Relaxed structures from a DFT study of Rh on Au's site at the 1/2⟨110⟩ 60° dislocation in Au (Fm-3m)

They can include metastable forms and reference structures, such as a clean host or a free molecule. Learned potentials proposed many of the starting structures, and made any amorphous part.

The defect in the dipole's cell (Au629Rh), relaxed in PBEsol with the first 432 atoms held:
630
Lattice="43.9403 0 -0.7218 1.2405 28.2963 0.7132 0 0 8.6613" pbc="T T T"
Au 30.898 0.944 -0.379
Au 25.762 1.048 -0.359
Au 36.045 0.956 -0.277
Au 20.598 1.246 -0.286
Au 27.482 3.318 -0.309
Au 32.586 3.256 -0.284
Au 22.343 3.484 -0.265
Au 37.706 3.279 -0.156
Au 24.117 5.735 -0.234
Au 41.219 1.049 -0.068
Au 42.842 3.41 -0.025
Au 21.354 15.452 0.074
Au 19.93 20.302 0.224
Au 3.418 10.666 0.269
Au 21.758 22.606 0.272
Au 23.527 24.86 0.304
Au 30.442 26.945 0.264
Au 35.608 26.94 0.29
Au 25.272 27.098 0.326
Au 1.867 8.208 0.388
Au 1.799 15.387 0.369
Au 20.11 27.293 0.397
Au 40.818 26.998 0.543
Au 42.774 22.468 0.58
Au 0.494 5.775 0.713
Au 44.384 24.811 0.692
Au 2.457 1.239 0.805
Au 4.097 3.591 0.917
Au 33.466 0.942 1.093
Au 28.332 0.979 1.065
Au 23.183 1.144 1.118
Au 7.662 1.351 1.085
Au 30.035 3.273 1.136
Au 18.012 1.334 1.193
Au 12.848 1.4 1.218
Au 35.143 3.259 1.212
Au 24.919 3.391 1.15
Au 19.751 3.582 1.217
Au 26.666 5.664 1.198
Au 21.545 5.822 1.233
Au 5.761 5.899 1.224
Au 43.357 8.107 1.224
Au 38.634 0.983 1.28
Au 9.334 3.659 1.262
Au 14.542 3.7 1.284
Au 16.305 5.97 1.303
Au 23.492 8.119 1.263
Au 18.646 8.322 1.307
Au 43.805 1.14 1.448
Au 40.27 3.332 1.357
Au 41.872 5.698 1.374
Au 11.007 5.981 1.366
Au 9.122 8.33 1.445
Au 13.89 8.419 1.369
Au 20.42 10.669 1.357
Au 15.572 10.831 1.417
Au 22.11 13.006 1.426
Au 10.721 10.801 1.496
Au 12.356 13.234 1.533
Au 17.24 13.196 1.471
Au 18.917 15.545 1.533
Au 4.005 22.616 1.545
Au 2.067 27.171 1.468
Au 5.866 10.718 1.619
Au 7.485 13.149 1.627
Au 9.132 15.587 1.625
Au 14.023 15.634 1.564
Au 20.619 17.889 1.6
Au 10.79 18.008 1.618
Au 15.715 18.008 1.606
Au 7.477 20.34 1.625
Au 12.456 20.394 1.639
Au 9.081 22.722 1.625
Au 5.604 24.982 1.56
Au 7.237 27.334 1.633
Au 4.296 8.295 1.67
Au 4.246 15.476 1.737
Au 5.88 17.917 1.686
Au 2.531 20.204 1.712
Au 22.399 20.224 1.661
Au 17.445 20.357 1.665
Au 24.326 22.521 1.693
Au 14.144 22.739 1.703
Au 19.211 22.674 1.725
Au 26.117 24.762 1.71
Au 10.732 25.063 1.705
Au 33.023 26.926 1.703
Au 27.858 27.006 1.732
Au 0.971 10.565 1.813
Au 2.598 13.026 1.765
Au 0.98 17.745 1.847
Au 20.953 24.951 1.775
Au 15.841 25.058 1.786
Au 38.207 26.967 1.826
Au 22.688 27.201 1.808
Au 12.407 27.382 1.825
Au 17.54 27.356 1.858
Au 41.772 24.726 1.986
Au 43.414 27.073 2.108
Au 1.488 3.501 2.22
Au 3.093 5.848 2.314
Au 5.052 1.319 2.366
Au 30.898 0.944 2.508
Au 25.762 1.048 2.528
Au 36.045 0.956 2.61
Au 20.598 1.246 2.601
Au 10.262 1.38 2.627
Au 27.482 3.318 2.578
Au 32.586 3.256 2.603
Au 22.343 3.484 2.622
Au 6.723 3.623 2.591
Au 44.024 20.101 2.555
Au 15.429 1.388 2.66
Au 37.706 3.279 2.731
Au 11.938 3.695 2.737
Au 17.148 3.66 2.698
Au 24.117 5.735 2.653
Au 18.942 5.908 2.709
Au 21.054 8.219 2.725
Au 41.219 1.049 2.819
Au 8.383 5.939 2.796
Au 13.651 5.997 2.784
Au 11.514 8.386 2.846
Au 16.263 8.397 2.781
Au 22.843 10.556 2.78
Au 17.998 10.77 2.828
Au 42.842 3.41 2.863
Au 13.146 10.839 2.897
Au 19.678 13.114 2.891
Au 14.798 13.238 2.943
Au 1.439 22.538 2.922
Au 3.031 24.902 2.941
Au 6.713 8.3 2.967
Au 8.297 10.752 2.992
Au 9.92 13.196 3.019
Au 21.354 15.452 2.961
Au 11.576 15.624 3.033
Au 16.472 15.608 2.99
Au 18.173 17.963 3.049
Au 6.548 22.679 3.028
Au 4.653 27.264 2.984
Au 5.044 13.1 3.134
Au 6.69 15.538 3.118
Au 8.333 17.971 3.086
Au 13.252 18.023 3.052
Au 4.998 20.283 3.091
Au 19.93 20.302 3.111
Au 9.963 20.378 3.069
Au 14.952 20.387 3.098
Au 11.613 22.74 3.112
Au 8.168 25.039 3.072
Au 3.418 10.666 3.156
Au 3.428 17.845 3.199
Au 21.758 22.606 3.159
Au 16.676 22.719 3.165
Au 23.527 24.86 3.191
Au 18.393 25.019 3.232
Au 13.289 25.069 3.204
Au 30.442 26.945 3.151
Au 35.608 26.94 3.177
Au 25.272 27.098 3.213
Au 9.827 27.364 3.191
Au 1.867 8.208 3.275
Au 1.799 15.387 3.256
Au 20.11 27.293 3.284
Au 14.975 27.384 3.3
Au 40.818 26.998 3.43
Au 42.774 22.468 3.467
Au 0.494 5.775 3.6
Au 44.384 24.811 3.579
Au 2.457 1.239 3.692
Au 4.097 3.591 3.804
Au 33.466 0.942 3.98
Au 28.332 0.979 3.952
Au 23.183 1.144 4.005
Au 7.662 1.351 3.972
Au 30.035 3.273 4.023
Au 24.919 3.391 4.037
Au 18.012 1.334 4.08
Au 12.848 1.4 4.105
Au 35.143 3.259 4.099
Au 19.751 3.582 4.104
Au 9.334 3.659 4.149
Au 26.666 5.664 4.085
Au 21.545 5.822 4.12
Au 5.761 5.899 4.111
Au 43.357 8.107 4.111
Au 38.634 0.983 4.167
Au 40.27 3.332 4.244
Au 14.542 3.7 4.171
Au 16.305 5.97 4.191
Au 23.492 8.119 4.15
Au 18.646 8.322 4.194
Au 20.42 10.669 4.245
Au 43.805 1.14 4.335
Au 41.872 5.698 4.261
Au 11.007 5.981 4.253
Au 9.122 8.33 4.332
Au 13.89 8.419 4.257
Au 15.572 10.831 4.304
Au 22.11 13.006 4.313
Au 10.721 10.801 4.383
Au 12.356 13.234 4.42
Au 17.24 13.196 4.358
Au 18.917 15.545 4.42
Au 4.005 22.616 4.433
Au 5.604 24.982 4.447
Au 2.067 27.171 4.355
Au 5.866 10.718 4.506
Au 7.485 13.149 4.514
Au 9.132 15.587 4.512
Au 14.023 15.634 4.451
Au 20.619 17.889 4.487
Au 10.79 18.008 4.505
Au 15.715 18.008 4.493
Au 22.399 20.224 4.548
Au 7.477 20.34 4.512
Au 12.456 20.394 4.526
Au 9.081 22.722 4.512
Au 7.237 27.334 4.52
Au 4.296 8.295 4.557
Au 4.246 15.476 4.624
Au 5.88 17.917 4.573
Au 2.531 20.204 4.599
Au 17.445 20.357 4.552
Au 24.326 22.521 4.58
Au 14.144 22.739 4.59
Au 19.211 22.674 4.612
Au 26.117 24.762 4.597
Au 10.732 25.063 4.592
Au 33.023 26.926 4.59
Au 27.858 27.006 4.62
Au 0.971 10.565 4.7
Au 2.598 13.026 4.652
Au 0.98 17.745 4.734
Au 20.953 24.951 4.662
Au 15.841 25.058 4.673
Au 38.207 26.968 4.713
Au 22.688 27.201 4.695
Au 12.407 27.382 4.712
Au 17.54 27.356 4.746
Au 41.772 24.726 4.873
Au 43.414 27.073 4.996
Au 1.488 3.501 5.107
Au 3.093 5.848 5.201
Au 5.052 1.319 5.253
Au 30.898 0.944 5.395
Au 25.762 1.048 5.415
Au 44.024 20.101 5.442
Au 36.045 0.956 5.497
Au 20.598 1.246 5.488
Au 10.262 1.38 5.514
Au 15.429 1.388 5.547
Au 27.482 3.318 5.465
Au 32.586 3.256 5.49
Au 22.343 3.484 5.51
Au 6.723 3.623 5.478
Au 24.117 5.735 5.54
Au 37.706 3.279 5.618
Au 11.938 3.695 5.624
Au 17.148 3.66 5.586
Au 18.942 5.908 5.596
Au 21.054 8.219 5.612
Au 41.219 1.049 5.706
Au 8.383 5.94 5.683
Au 13.651 5.997 5.671
Au 11.514 8.386 5.733
Au 16.263 8.397 5.668
Au 22.843 10.556 5.667
Au 17.998 10.77 5.715
Au 42.842 3.41 5.75
Au 13.145 10.839 5.784
Au 19.678 13.114 5.778
Au 14.798 13.238 5.83
Au 21.354 15.452 5.848
Au 1.439 22.538 5.809
Au 3.031 24.902 5.828
Au 6.713 8.3 5.855
Au 8.297 10.752 5.879
Au 9.92 13.196 5.906
Au 11.576 15.624 5.92
Au 16.472 15.608 5.877
Au 13.252 18.023 5.939
Au 18.173 17.963 5.936
Au 6.548 22.679 5.916
Au 4.653 27.264 5.871
Au 3.418 10.666 6.043
Au 5.044 13.1 6.021
Au 6.69 15.538 6.005
Au 8.333 17.971 5.973
Au 4.998 20.283 5.978
Au 19.93 20.302 5.998
Au 9.963 20.378 5.956
Au 14.952 20.387 5.985
Au 21.758 22.606 6.046
Au 11.613 22.74 5.999
Au 8.168 25.039 5.959
Au 30.442 26.945 6.038
Au 1.799 15.387 6.143
Au 3.428 17.845 6.086
Au 16.676 22.719 6.052
Au 23.527 24.86 6.078
Au 18.393 25.019 6.119
Au 13.289 25.069 6.091
Au 35.608 26.94 6.064
Au 25.272 27.098 6.1
Au 9.827 27.364 6.078
Au 1.867 8.208 6.162
Au 20.11 27.293 6.171
Au 14.975 27.384 6.187
Au 40.818 26.998 6.317
Au 42.774 22.468 6.354
Au 0.494 5.775 6.487
Au 44.384 24.811 6.466
Au 2.457 1.239 6.579
Au 4.097 3.591 6.692
Au 28.332 0.979 6.839
Au 33.466 0.942 6.867
Au 23.183 1.144 6.893
Au 7.662 1.351 6.859
Au 30.035 3.273 6.91
Au 24.919 3.391 6.925
Au 18.012 1.334 6.968
Au 12.848 1.4 6.992
Au 35.143 3.259 6.987
Au 19.751 3.582 6.991
Au 9.334 3.659 7.037
Au 26.666 5.664 6.973
Au 21.545 5.822 7.007
Au 5.761 5.899 6.998
Au 23.492 8.119 7.038
Au 43.357 8.107 6.999
Au 38.634 0.983 7.053
Au 40.27 3.332 7.131
Au 14.542 3.7 7.058
Au 41.872 5.698 7.149
Au 11.007 5.981 7.14
Au 16.305 5.97 7.078
Au 18.646 8.322 7.081
Au 13.89 8.419 7.144
Au 20.42 10.669 7.131
Au 43.805 1.14 7.223
Au 9.122 8.33 7.219
Au 15.572 10.831 7.191
Au 22.11 13.006 7.2
Au 17.24 13.196 7.245
Au 2.067 27.171 7.242
Au 10.721 10.801 7.27
Au 12.356 13.234 7.307
Au 18.917 15.545 7.307
Au 14.023 15.634 7.338
Au 4.005 22.616 7.32
Au 5.604 24.982 7.334
Au 4.296 8.295 7.444
Au 5.866 10.718 7.393
Au 7.485 13.149 7.402
Au 9.132 15.587 7.399
Au 20.619 17.889 7.374
Au 10.79 18.008 7.392
Au 15.715 18.008 7.38
Au 22.399 20.224 7.435
Au 7.477 20.34 7.399
Au 12.456 20.394 7.413
Au 17.445 20.357 7.439
Au 9.081 22.722 7.399
Au 7.237 27.334 7.407
Au 2.598 13.026 7.539
Au 4.246 15.476 7.511
Au 5.88 17.917 7.461
Au 2.531 20.204 7.486
Au 24.326 22.521 7.468
Au 14.144 22.739 7.477
Au 19.211 22.674 7.499
Au 26.117 24.762 7.485
Au 20.953 24.951 7.549
Au 10.732 25.063 7.479
Au 33.023 26.926 7.478
Au 27.858 27.006 7.507
Au 0.971 10.565 7.586
Au 0.98 17.745 7.621
Au 15.841 25.058 7.56
Au 38.207 26.967 7.601
Au 22.688 27.201 7.582
Au 12.407 27.382 7.599
Au 17.54 27.356 7.633
Au 41.772 24.726 7.76
Au 43.414 27.073 7.883
Au 1.488 3.502 7.994
Au 5.052 1.319 8.14
Au 3.093 5.848 8.088
Au 44.024 20.101 8.33
Au 10.262 1.38 8.401
Au 15.429 1.388 8.434
Au 6.723 3.623 8.365
Au 11.938 3.695 8.511
Au 17.148 3.66 8.472
Au 18.942 5.908 8.483
Au 21.054 8.219 8.499
Au 8.383 5.939 8.569
Au 13.651 5.997 8.558
Au 11.514 8.386 8.62
Au 16.263 8.397 8.555
Au 22.843 10.556 8.554
Au 17.998 10.77 8.602
Au 6.713 8.3 8.741
Au 13.146 10.839 8.671
Au 19.678 13.114 8.665
Au 14.798 13.238 8.717
Au 1.439 22.538 8.695
Au 3.031 24.902 8.715
Au 8.297 10.752 8.766
Au 9.92 13.196 8.793
Au 11.576 15.624 8.807
Au 16.472 15.608 8.764
Au 13.252 18.023 8.826
Au 18.173 17.963 8.823
Au 9.963 20.378 8.843
Au 6.548 22.679 8.802
Au 8.168 25.039 8.846
Au 4.653 27.264 8.757
Au 5.044 13.1 8.908
Au 6.69 15.538 8.892
Au 8.333 17.971 8.86
Au 4.998 20.283 8.865
Au 14.952 20.387 8.872
Au 11.613 22.74 8.886
Au 16.676 22.719 8.939
Au 3.428 17.845 8.973
Au 18.393 25.019 9.006
Au 13.289 25.069 8.977
Au 9.827 27.364 8.965
Au 14.975 27.384 9.074
Au 42.462 10.468 -0.262
Au 44.092 12.924 -0.319
Au 29.204 5.616 -0.243
Au 34.266 5.588 -0.19
Au 30.936 7.948 -0.176
Au 25.959 8.037 -0.188
Au 40.887 8.032 -0.159
Au 37.555 10.35 -0.151
Au 39.201 12.779 -0.179
Au 40.839 15.215 -0.196
Au 42.47 17.647 -0.217
Au 39.329 5.638 -0.106
Au 35.919 7.951 -0.142
Au 32.639 10.321 -0.126
Au 27.722 10.377 -0.126
Au 29.428 12.731 -0.067
Au 34.309 12.738 -0.112
Au 35.946 15.118 -0.097
Au 37.589 17.561 -0.06
Au 24.543 12.894 -0.037
Au 31.123 15.091 -0.037
Au 26.224 15.229 0.032
Au 32.759 17.448 0.009
Au 39.178 20.021 -0.031
Au 27.9 17.571 0.096
Au 23.054 17.789 0.144
Au 29.641 19.936 0.142
Au 34.388 19.92 0.076
Au 32.211 22.32 0.14
Au 37.482 22.377 0.121
Au 24.843 20.125 0.2
Au 26.925 22.433 0.217
Au 33.928 24.625 0.184
Au 28.72 24.677 0.228
Au 39.145 24.695 0.317
Au 31.736 5.591 1.218
Au 41.644 12.839 1.201
Au 43.29 15.287 1.172
Au 36.796 5.602 1.297
Au 33.429 7.94 1.286
Au 28.442 7.979 1.257
Au 38.406 7.981 1.305
Au 30.176 10.325 1.318
Au 35.094 10.334 1.308
Au 40.009 10.399 1.25
Au 25.276 10.455 1.324
Au 36.752 12.74 1.309
Au 38.391 15.167 1.308
Au 40.021 17.598 1.317
Au 41.595 20.022 1.275
Au 31.867 12.692 1.368
Au 26.981 12.797 1.39
Au 28.671 15.14 1.446
Au 33.538 15.087 1.374
Au 35.175 17.519 1.435
Au 23.789 15.34 1.497
Au 30.331 17.495 1.502
Au 32.018 19.885 1.548
Au 36.775 19.987 1.484
Au 25.481 17.675 1.566
Au 27.256 20.02 1.618
Au 34.855 22.337 1.558
Au 29.556 22.361 1.621
Au 31.327 24.626 1.639
Au 40.107 22.419 1.68
Au 36.533 24.658 1.655
Au 29.204 5.615 2.645
Au 42.462 10.468 2.625
Au 44.091 12.924 2.568
Au 34.266 5.587 2.696
Au 30.934 7.944 2.713
Au 25.958 8.038 2.699
Au 35.918 7.956 2.746
Au 40.887 8.032 2.727
Au 37.551 10.355 2.735
Au 39.195 12.782 2.707
Au 40.838 15.215 2.692
Au 42.469 17.647 2.67
Au 39.328 5.639 2.781
Au 32.639 10.307 2.763
Au 27.719 10.375 2.763
Au 29.421 12.728 2.822
Au 34.311 12.712 2.789
Au 35.959 15.127 2.805
Au 37.597 17.565 2.828
Au 24.544 12.894 2.851
Au 31.107 15.089 2.866
Au 26.226 15.229 2.917
Au 32.755 17.474 2.912
Au 39.181 20.022 2.857
Au 27.907 17.569 2.981
Au 23.054 17.789 3.03
Au 29.646 19.936 3.029
Au 34.387 19.931 2.964
Au 32.204 22.316 3.026
Au 37.483 22.378 3.01
Au 24.843 20.125 3.086
Au 26.924 22.434 3.104
Au 33.927 24.623 3.072
Au 28.72 24.677 3.115
Au 39.144 24.695 3.205
Au 31.736 5.59 4.106
Au 28.443 7.979 4.145
Au 40.009 10.399 4.135
Au 41.643 12.839 4.086
Au 43.29 15.286 4.059
Au 36.796 5.601 4.183
Au 33.43 7.939 4.174
Au 38.406 7.982 4.191
Au 30.177 10.326 4.207
Au 35.094 10.337 4.206
Au 25.276 10.454 4.212
Au 31.867 12.694 4.249
Au 36.751 12.74 4.201
Au 38.389 15.169 4.203
Au 40.022 17.599 4.206
Au 41.595 20.022 4.163
Au 26.982 12.797 4.279
Au 28.67 15.141 4.34
Au 33.532 15.094 4.304
Au 35.175 17.52 4.315
Au 23.789 15.34 4.384
Au 30.331 17.495 4.395
Au 32.017 19.885 4.444
Au 36.774 19.988 4.372
Au 34.853 22.335 4.445
Au 25.48 17.675 4.451
Au 27.256 20.021 4.502
Au 29.556 22.363 4.509
Au 31.328 24.625 4.527
Au 36.532 24.657 4.543
Au 40.106 22.419 4.566
Au 29.204 5.616 5.532
Au 42.462 10.468 5.512
Au 44.091 12.924 5.454
Au 34.266 5.587 5.584
Au 30.936 7.947 5.6
Au 25.959 8.037 5.587
Au 35.919 7.952 5.632
Au 40.887 8.032 5.614
Au 37.556 10.351 5.621
Au 39.2 12.78 5.592
Au 40.839 15.216 5.578
Au 42.47 17.646 5.557
Au 39.329 5.638 5.667
Au 32.64 10.32 5.653
Au 27.723 10.377 5.651
Au 29.429 12.733 5.71
Au 34.306 12.743 5.693
Au 24.543 12.894 5.738
Au 35.943 15.126 5.708
Au 37.59 17.563 5.717
Au 39.179 20.02 5.744
Au 31.122 15.097 5.77
Au 26.224 15.229 5.805
Au 32.757 17.449 5.814
Au 27.9 17.571 5.866
Au 23.054 17.79 5.917
Au 29.641 19.938 5.915
Au 34.387 19.917 5.854
Au 32.209 22.32 5.914
Au 37.482 22.375 5.901
Au 24.843 20.125 5.973
Au 26.923 22.433 5.991
Au 33.929 24.624 5.958
Au 28.72 24.677 6.002
Au 39.144 24.695 6.092
Au 43.29 15.285 6.946
Au 31.736 5.592 6.993
Au 28.445 7.982 7.032
Au 40.01 10.399 7.023
Au 41.645 12.839 6.974
Au 41.595 20.022 7.049
Au 36.796 5.6 7.071
Au 33.43 7.942 7.061
Au 38.406 7.979 7.079
Au 30.185 10.341 7.093
Au 35.097 10.332 7.087
Au 25.277 10.454 7.098
Au 31.886 12.733 7.139
Au 36.764 12.73 7.084
Au 38.395 15.166 7.085
Au 40.021 17.599 7.092
Au 26.982 12.797 7.165
Au 28.665 15.143 7.224
Rh 33.535 15.091 7.171
Au 35.158 17.479 7.207
Au 23.789 15.341 7.271
Au 30.319 17.505 7.28
Au 25.479 17.675 7.339
Au 32.014 19.89 7.328
Au 36.77 19.971 7.258
Au 34.853 22.332 7.331
Au 27.254 20.02 7.39
Au 29.556 22.363 7.396
Au 31.327 24.626 7.414
Au 36.53 24.657 7.429
Au 40.107 22.418 7.453
